r²SCAN+rVV10 gives Cd2TeSe [P4/mmm] an average volume per atom of 25.3 Å3/atom. LDA predicts that Ti2TaMoAl12 [P4/mmm] (+4.5% shear strain between [110] and [001]) has a mean density of states in a window of roughly ±0.4 eV centred on EF of 0.358 states/eV per atom. PET-OMAD-S (machine-learned potential) gives Ag3NbSe4 [Ima2, #46] an average volume per atom of 24.6 Å3/atom. LDA predicts that NaLiNb2O6 [R3, #146] has an average volume per atom of 11.0 Å3/atom. rev-vdW-DF2 predicts that zinc-blende indium mononitride has a bulk modulus B of 123 GPa. As measured, InN (wurtzite, P63mc) has a bulk modulus of 140 GPa (X-ray). PBE gives CuGaW2O8 [P2, #3] (+0.5% biaxial strain in the (010) plane) an elastic strain energy of 0.355 meV per atom and an average in-plane stress (tensile positive) of 1.276 GPa. PBEsol gives MgZnTe2 [P-4m2, #115] a D_calc of 4.673 g/cm3, an avg. NN distance rNN of 2.681 Å, a unit-cell edge length a of 4.401 Å, a cell parameter along the c axis of 6.327 Å and an average distance from the Te site to its 4 nearest neighbors of 2.711 Å. PBE predicts that CsCl-type cobalt monosilicide [Pm-3m, #221] (at 1.5 GPa) has an average volume per atom of 10.8 Å3/atom. PBE gives K2Ge2Br3I3 [Pmmm, #47] (at 1.5 GPa) a unit-cell edge length a of 5.373 Å, a lattice parameter b of 5.679 Å, a cell parameter along the c axis of 11.71 Å, a D_calc of 3.921 g/cm3, an avg. NN distance rNN of 2.997 Å and an average distance from the K site to its 12 nearest neighbors of 3.989 Å. PBE+D3 predicts that Hg4MgSeTe4 [I-4, #82] (+0.75% uniaxial strain along [110]) has a computed E_gap of 0.00 eV. LDA predicts that Pt2In3Ga [P-4m2, #115] has a mean density of states in a window of roughly ±0.2 eV centred on EF of 0.384 states/eV per atom. PBE gives Li2InAl [Fm-3m, #225] (on the lattice of Li2AgAl) (remark: doubtful) a mean density of states in a window of roughly ±0.2 eV centred on EF of 0.277 states/eV per atom and a mean magnitude of the group velocity on the Fermi surface of 11.15 10⁵ m/s. SCAN gives PbGe [P3m1, #156] a computed E_gap of 0.00 eV. rev-vdW-DF2 gives AgCu2Al [F-43m, #216] a mean density of states in a window of roughly ±0.2 eV centred on EF of 0.268 states/eV per atom and a mean magnitude of the group velocity on the Fermi surface of 12.54 10⁵ m/s. r2SCAN gives CaPd2As2 [I4/mmm, #139] a lowest optical phonon frequency at Γ (imaginary shown as negative) of 45.98 cm-1. PBE predicts that Sn2Si3 [Cm, #8] (+2% biaxial strain in the (001) plane) has a computed E_gap of 0.00 eV.